At the HSE06 hybrid DFT level, hexagonal LuAuGe [P63mc] (r2SCAN structure) shows a ballistic conductance per area (across the (0001) plane) of 0.0386 ×10¹⁵ S/m², a ballistic conductance per area (across the (10-10) plane) of 0.0604 ×10¹⁵ S/m², a ballistic conductance per area (across the (11-20) plane) of 0.0625 ×10¹⁵ S/m² and a ballistic conductance per area (across the (10-11) plane) of 0.0573 ×10¹⁵ S/m².
According to transition-state theory on optB88-vdW//r2SCAN+rVV10, the reaction [C5H8N]* + Ru(EtCp)2 → EtCp* + [C5H8N]Ru(EtCp)* (Ru(EtCp)2 = bis(ethylcyclopentadienyl)ruthenium) at a full inhibitor layer of pentanenitrile (bound by BuCN → C5H8N* + ½ H2; 2.5 per nm²) on bare Ru(0001) (1.57 nm² cell, gas at 10 Pa) (remark: not checked against measurements; from a constrained structure, not a true saddle; with estimated vibrations) has a log10 of the rate constant of the reaction from the adsorbed state in s⁻¹ (250 °C) of -24.1.
At the scalar-relativistic Hartree-Fock level, the isolated neutral N–S diatomic system (lowest electronic state found, classical scattering by the repulsive part of the potential, by centre-of-mass energy) (remark: not checked against measurements) shows a momentum-transfer cross section (at 100 eV) of 2.03 Å², a momentum-transfer cross section (at 300 eV) of 1.11 Å², a momentum-transfer cross section (at 1000 eV) of 0.448 Å² and a momentum-transfer cross section (at 3000 eV) of 0.174 Å².
At the transition-state theory on rev-vdW-DF2//r2SCAN+rVV10 level, the reaction [CHO2]* + HfCp(NMe2)3 → NMe2* + [CHO2]Hf(C5H5)(NMe2)2 (HfCp(NMe2)3 = (cyclopentadienyl)tris(dimethylamido)hafnium) at a full inhibitor layer of HCOOH (bound by HCOOH + OH* → CHO2* + H2O; 4.1 per nm²) on a-SiO2 with a surface OH coverage of 4.1 per nm² (1.45 nm² cell, gas at 10 Pa) (remark: not checked against measurements; one patch of a glass that a learned potential made; the slab has a lower form; with estimated vibrations) shows a log10 of the net rate per site in s⁻¹, ignoring competing reactions (150 °C) of -19.7, a log10 of the net rate per site in s⁻¹, ignoring competing reactions (250 °C) of -17.1 and a log10 of the net rate per site in s⁻¹, ignoring competing reactions (350 °C) of -15.3.
At the LAK on r2SCAN geometries level, an O atom (bonded to 3 Ga and 1 Zn; 3.23 Å from the defect) at interstitial H (charge -1; as H on metal; nearest metals Zn at 1.7 Å, Ga at 1.7 Å, Zn at 3.1 Å, Ga at 3.2 Å and Zn at 3.2 Å) in amorphous Ga-Zn oxide (Ga:Zn = 5:1) (remark: such values missed their lab check; a learned potential made the glass; usually not the lowest form at this charge; includes a lasting rearrangement of the glass) shows a quadrupole coupling C_Q of ¹⁷O of -2.06 MHz.
At the r2SCAN+rVV10 level, EtI adsorbed on hydroxylated anatase TiO2(001), with 4.7 terminal OH per nm² (coverage 0.78 per nm², intact) (remark: not checked against measurements; the real surface's reconstruction is left out) shows an adsorption energy (negative if bound) of -0.54 eV.
According to r2SCAN+rVV10, Ga0.75Sc0.25N:Gd (8.33 cat%), layered hexagonal structure with the layers fixed flat (stress-free, one quasi-random Ga32Sc12Gd4N48 cell) has an effective coordination number of Ga of 3.9, a mean bond length of Ga of 1.994 Å, an effective coordination number of Gd of 4.7, a mean bond length of Gd of 2.265 Å, an effective coordination number of Sc of 4.6 and a mean bond length of Sc of 2.127 Å.
According to r2SCAN-D4//PBE0-D3(BJ), the gas-phase reaction GaH2(NMe2) → GaH3 + MeN=CH2 (remark: not checked against measurements) has a reaction enthalpy at 298 K of 153.7 kJ/mol.
At the PBEsol on r2SCAN geometries level, Ti substituting for Al at the (110) antiphase boundary in cubic AlAs [F-43m] (after sliding sideways from the ideal structure, charge +1) (remark: not checked against measurements) shows a segregation energy (on the site nearest the fault plane, negative if bound) of 0.444 eV and a segregation energy (on the lowest site near the fault, negative if bound) of -0.088 eV.
At the PBEsol (partly with r2SCAN force constants) + T-matrix and Boltzmann transport level, a zirconium-on-boron substitution (ZrB) in c-BN (charge +1, no free-carrier scattering) (remark: the same calculation in r2SCAN missed its lab check on dopants that give free carriers; the defect's scattering is probably a little low; from a small supercell, whose images affect the defect strongly) shows a lattice thermal conductivity at 300 K (1e17 defects/cm³) of 862 W/(m K), a lattice thermal conductivity at 300 K (1e18 defects/cm³) of 822 W/(m K), a lattice thermal conductivity at 300 K (1e19 defects/cm³) of 650 W/(m K), a lattice thermal conductivity at 300 K (1e20 defects/cm³) of 280 W/(m K) and a lattice thermal conductivity at 300 K (1e21 defects/cm³) of 66.4 W/(m K).
According to PBE0-D3(BJ), gaseous cyclo[CH(CH2CH3)CH2CH2CH2CH2] has a dipole moment of 0.07 D, a HOMO energy of -8.59 eV, a calculated HOMO-LUMO gap of 8.46 eV, a zero-point energy of 518.2 kJ/mol and a standard entropy at 298 K of 367 J/(mol K).
According to rev-vdW-DF2, RhCl adsorbed on Rh(211) precovered with 7.5 O per nm² (1.07 nm² cell) (remark: the layer rearranges into a higher form than its reference, and a lower one may exist) has a net Bader charge on the adsorbate of 0.11 e, a work function change on adsorption of 0.29 eV and a highest harmonic wavenumber of the adsorbate of 290 cm-1.